First-principles data

## cubic BN, nitrogen on the boron site (N(B)), charge -1, spin 1/2, about Cs symmetry, nucleus: B with 4 N at 1.55 to 1.61 Å, 3.11 Å from the atom with the most spin, mean of 2 alike
PBEsol on HSE06 geometries results
isotropic ¹¹B hyperfine coupling constant: 5.49 MHz
b(¹¹B) (A∥ = a + 2b): 1.40 MHz
¹¹B nuclear quadrupole coupling eQV_zz/h: 0.51 MHz
Voronoi atomic spin population ρ: 0.005 electrons